Computed values

| Formula | Symmetry | System | Method | Optical absorption threshold at 10 per micron [eV] | Power reflection coefficient at 589 nm [%] | RI at 589 nm | k at 589 nm | RI at 193 nm | k at 193 nm | experiment |
|---|---|---|---|---|---|---|---|---|---|---|
| Te2O2SeS | Pm | biaxially strained by +2% in the (001) plane, cell otherwise fixed | HSE06+D3 | 3.186 | 24.52 | 2.961 | 0.000 | 1.498 | 1.854 | - |
| CuGa4AlTe8 | P-42m | - | DFT-HSE06 | 2.434 | 27.93 | 3.210 | 0.306 | 1.841 | 2.441 | - |
| LaScAl2O6 | P-3m1 | - | QSGW | 7.231 | 9.306 | 1.878 | 0.000 | 2.185 | 0.000 | - |
| quartz (silicon(IV) oxide) | P3221 | +1.2% [11-20]/[0001] shear strain | DD-RSH-CAM | 12.42 | 3.153 | 1.432 | 0.000 | 1.478 | 0.000 | unstrained SiO2 (quartz, P3121): refractive index 1.55 (visible range) |